Computed values

Within PBEsol at r²SCAN's lattice, N at the O position neighboring the O vacancy (N_O–V_O) in hexagonal La2O3 (charge -1, at a 4-fold site of O and a 6-fold site of O, Cs symmetry, atom: the defect's N, with 4 La as neighbours) is found to have an Einstein wavenumber ν̃_E in the stiffest direction with the remaining atoms held fixed of 470 cm-1.